First-principles data

crystal	case	method	remark	Gibbs free energy barrier at 25 °C (largest rise from the reactants or any preceding minimum) [kJ mol⁻¹]
Si-Si bond cleavage in Si(OH)₂F-SiH₃ (a cluster model of silicon) by F⁻ in aqueous solution	3 further explicit waters, etchant at 1 mol/L, an alternative to the lowest path found, associative path	r2SCAN-D4/SMD//B3LYP-D4	this method missed its lab check	52.2